Calculated properties

1. aqueous acid hydrolysis with H3O⁺ of the Ge–O bond of GeF3–OSi(OH)3 (cluster model of Ge silicate), 3 additional explicit water molecules, 1 M etchant, associative mechanism: ωB97M-V/SMD//B3LYP-D4 (remark: this method missed its lab check) Gibbs free energy barrier at 25 °C (largest rise from the reactants or any preceding minimum) 35.8 kJ mol⁻¹, log10 of the pseudo-first-order Eyring rate constant per bond in s⁻¹ at 25 °C and 1 mol/L etchant 6.5, log10 k_Eyring (second order, per bond, k in L mol⁻¹ s⁻¹, dilute limit, 25 °C) 6.5
2. aqueous reaction Sc(OH)2(H2O)-OSi(OH)3 + H3PO4 (Sc–O cleavage, Sc silicate cluster model), extra explicit H2O: 3, etchant: 1 mol/L, path: alternative to lowest found, mechanism: metal binds incoming group first: ωB97M-V/C-PCM//B3LYP-D4 (remark: this method missed its lab check; the metal has fewer neighbors than in many solids, so may react far more easily than its film; the metal may hold too few waters; ωB97M-V's barriers on metals are below measured ones; forms with a further bridge, which can be much lower, were left out) Gibbs free energy barrier at 25 °C (largest rise from the reactants or any preceding minimum) 79.5 kJ mol⁻¹